With r2SCAN+rVV10, we obtain for PCl₃ on unpassivated, bare Cu(111) (molecular adsorption, coverage 1.14 nm⁻²) (remark: at best metastable, as a reacted form is lower in r2SCAN+rVV10) a shortest bond from adsorbate P to surface Cu of 2.18 Å and a largest change in P-Cl bond length on adsorption of 0.008 Å.